First-principles data

Q: What does r2SCAN+rVV10 give for LiPaO3 (lithium protactinium oxide) (Cmcm, #63)?
A: The ΔH_f is -3.45 eV/atom.

Task: estimate the r2SCAN+rVV10 result for Hf2GaSb3 (P-4m2).
Answer: D_calc 10.03 g/cm^3, energy above the lowest-energy combination of other phases -34 meV/atom, atomization energy per atom 4.67 eV/atom and density of states at the Fermi energy 0.33 per eV per atom

Q: What does VASP (PBE) give for Al6Ga30N36 doped with carbon?
A: The trap energy E_T − E_V is 0.5122 eV, the hole capture barrier is 0.0788 eV, the log₁₀ C_p is -5.31 cm³/s and the DLTS peak temp. is 219 K.

Q: What does DFT-r2SCAN give for the Ca-Sm-Ru compound Ca2SmRu2 (C2/m, #12) (remark: 4f levels left out)?
A: The calculated energy gap is 0.00 eV.